Task: estimate the r²SCAN result for interstitial Al in HfZrO4 (Cmmm) (remark: this charge state isn't settled).
Answer: Al–O nearest-neighbour bond length for charge +2 1.80 Å and Al–O nearest-neighbour bond length for charge 0 1.79 Å